Calculated properties

TiRuNiSi3 in Pm; MACE-MPA-0 (machine-learned potential); shear modulus (Hill average): 49.13 GPa; Young's modulus (Hill average): 134.0 GPa; Poisson's ratio (Hill average): 0.364; longitudinal speed of sound in a polycrystal: 6.114 km/s; transverse speed of sound in a polycrystal: 2.829 km/s; elastic Debye temperature: 401.9 K
tetragonal ordered CdSe₀.₂Te₀.₈ in I-4; Stillinger-Weber (force field); shear modulus (Hill average): 21.66 GPa; Young's modulus (Hill average): 55.94 GPa; elastic constant C11: 70.40 GPa; elastic constant C12: 30.23 GPa; elastic constant C13: 33.30 GPa; elastic constant C33: 67.49 GPa
tetragonal K₂InH₅ in P4/mmm; LDA; shear modulus (Hill average): 12.93 GPa; Young's modulus (Hill average): 32.24 GPa; elastic constant C11: 40.11 GPa; elastic constant C12: 1.43 GPa; elastic constant C13: 11.95 GPa
AuCu2Al in P4/mmm, on the lattice of PdCu2Al; MACE-MPA-0 (machine-learned potential); shear modulus (Hill average): 44.24 GPa; Young's modulus (Hill average): 122.8 GPa; elastic constant C11: 210.3 GPa; elastic constant C12: 195.2 GPa; elastic constant C13: 147.9 GPa; elastic constant C33: 244.4 GPa
Pb4H6Cl10Si4 in P-1; PET-OMat-S+D3(BJ) (machine-learned potential); shear modulus (Hill average): 4.54 GPa; Young's modulus (Hill average): 11.27 GPa; Poisson's ratio (Hill average): 0.242
monoclinic K₂BaPb₂Te₄ in C2/m; PET-OMat-S (machine-learned potential); shear modulus (Hill average): 6.81 GPa; Young's modulus (Hill average): 17.48 GPa; Poisson's ratio (Hill average): 0.283; longitudinal speed of sound in a polycrystal: 2.111 km/s; transverse speed of sound in a polycrystal: 1.161 km/s; elastic Debye temperature: 111.2 K
monoclinic Ta₂Pd₄Au₃ in C2/m; PET-OMat-S (machine-learned potential); shear modulus (Hill average): 70.62 GPa; Young's modulus (Hill average): 188.3 GPa; Poisson's ratio (Hill average): 0.333; longitudinal speed of sound in a polycrystal: 4.257 km/s; transverse speed of sound in a polycrystal: 2.129 km/s; elastic Debye temperature: 280.3 K
Ti2FeIr2CoAl2 in P-4m2; MACE-MPA-0 (machine-learned potential); shear modulus (Hill average): 88.56 GPa; Young's modulus (Hill average): 232.9 GPa; elastic constant C11: 349.1 GPa; elastic constant C12: 108.6 GPa; elastic constant C13: 173.8 GPa; elastic constant C33: 280.1 GPa
orthorhombic Ag₉Au in Pmmm; GFN1-xTB (tight binding); shear modulus (Hill average): 21.95 GPa; Young's modulus (Hill average): 61.74 GPa; Poisson's ratio (Hill average): 0.406; longitudinal speed of sound in a polycrystal: 3.696 km/s; transverse speed of sound in a polycrystal: 1.467 km/s; elastic Debye temperature: 185.4 K
tetragonal Cu₅Zn₂Ga in I4/mmm; MACE-MPA-0 (machine-learned potential); shear modulus (Hill average): 37.55 GPa; Young's modulus (Hill average): 101.6 GPa; elastic constant C11: 144.0 GPa; elastic constant C12: 95.78 GPa; elastic constant C13: 108.1 GPa; elastic constant C33: 126.8 GPa
tetragonal GaBP₂ in P-4m2, at the lattice parameters of GaBAs₂; r²SCAN; shear modulus (Hill average): 71.43 GPa; Young's modulus (Hill average): 155.1 GPa; elastic constant C11: 157.8 GPa; elastic constant C12: 4.94 GPa; elastic constant C13: 18.91 GPa
rhombohedral Pt₃Ag₅ in R-3m; GGA-PBEsol; shear modulus (Hill average): 51.63 GPa; Young's modulus (Hill average): 141.1 GPa; elastic constant C11: 279.7 GPa; elastic constant C12: 142.4 GPa; elastic constant C13: 120.8 GPa; elastic constant C33: 262.1 GPa
tetragonal CuCd₂InSe₄ in I-42m; GGA-PBEsol; shear modulus (Hill average): 18.39 GPa; Young's modulus (Hill average): 49.81 GPa; elastic constant C11: 70.15 GPa; elastic constant C12: 49.46 GPa; elastic constant C13: 50.00 GPa; elastic constant C33: 73.57 GPa
orthorhombic CoCuAl₂ in Imm2; MACE-MPA-0 (machine-learned potential); shear modulus (Hill average): 65.83 GPa; Young's modulus (Hill average): 168.6 GPa; Poisson's ratio (Hill average): 0.280; longitudinal speed of sound in a polycrystal: 6.126 km/s; transverse speed of sound in a polycrystal: 3.385 km/s; elastic Debye temperature: 480.7 K
rhombohedral AuInSTe in R3m; PET-OMat-S (machine-learned potential); shear modulus (Hill average): 6.73 GPa; Young's modulus (Hill average): 19.24 GPa; elastic constant C11: 61.07 GPa; elastic constant C12: 50.50 GPa; elastic constant C13: 34.07 GPa; elastic constant C33: 59.16 GPa
monoclinic Ba₃Ag₂Sb₄ in C2/m; GGA-PBEsol; shear modulus (Hill average): 19.52 GPa; Young's modulus (Hill average): 50.13 GPa; Poisson's ratio (Hill average): 0.284; longitudinal speed of sound in a polycrystal: 3.168 km/s; transverse speed of sound in a polycrystal: 1.740 km/s; elastic Debye temperature: 182.1 K
MnCo4Pd4 in I4/mmm; MACE-MPA-0 (machine-learned potential); shear modulus (Hill average): 71.02 GPa; Young's modulus (Hill average): 186.4 GPa; elastic constant C11: 279.7 GPa; elastic constant C12: 78.90 GPa; elastic constant C13: 136.7 GPa; elastic constant C33: 226.3 GPa
trigonal RhSeBr in P3m1; rev-vdW-DF2; shear modulus (Hill average): 18.29 GPa; Young's modulus (Hill average): 46.86 GPa; elastic constant C11: 106.5 GPa; elastic constant C12: 33.29 GPa; elastic constant C13: 20.27 GPa
orthorhombic Fe₂Pt₇ in Fmmm; PET-OMat-S (machine-learned potential); shear modulus (Hill average): 74.40 GPa; Young's modulus (Hill average): 197.9 GPa; Poisson's ratio (Hill average): 0.330; longitudinal speed of sound in a polycrystal: 4.009 km/s; transverse speed of sound in a polycrystal: 2.020 km/s; elastic Debye temperature: 273.8 K
orthorhombic BaPb₂Te₂Se in Immm; PET-OMat-S (machine-learned potential); shear modulus (Hill average): 16.09 GPa; Young's modulus (Hill average): 42.01 GPa; Poisson's ratio (Hill average): 0.305; longitudinal speed of sound in a polycrystal: 2.913 km/s; transverse speed of sound in a polycrystal: 1.542 km/s; elastic Debye temperature: 155.1 K
triclinic ZrPd₃Te₂Se₆ in P1; PET-OMAD-S (machine-learned potential); shear modulus (Hill average): 15.64 GPa; Young's modulus (Hill average): 42.40 GPa; Poisson's ratio (Hill average): 0.355; longitudinal speed of sound in a polycrystal: 3.098 km/s; transverse speed of sound in a polycrystal: 1.468 km/s; elastic Debye temperature: 176.2 K
monoclinic ordered Zr₀.₅Hf₀.₅WC₂ in C2/m; SevenNet-0 (machine-learned potential); shear modulus (Hill average): 86.58 GPa; Young's modulus (Hill average): 237.7 GPa; Poisson's ratio (Hill average): 0.372; longitudinal speed of sound in a polycrystal: 5.873 km/s; transverse speed of sound in a polycrystal: 2.647 km/s; elastic Debye temperature: 393.6 K
MnAg5 in Cmmm; MACE-MPA-0 (machine-learned potential); shear modulus (Hill average): 28.23 GPa; Young's modulus (Hill average): 76.36 GPa; Poisson's ratio (Hill average): 0.352; longitudinal speed of sound in a polycrystal: 3.642 km/s; transverse speed of sound in a polycrystal: 1.739 km/s; elastic Debye temperature: 223.8 K
tetragonal Pb₆CdSe₇ in I4/mmm; PET-OMat-S (machine-learned potential); shear modulus (Hill average): 21.95 GPa; Young's modulus (Hill average): 55.87 GPa; elastic constant C11: 69.63 GPa; elastic constant C12: 41.47 GPa; elastic constant C13: 11.45 GPa; elastic constant C33: 100.9 GPa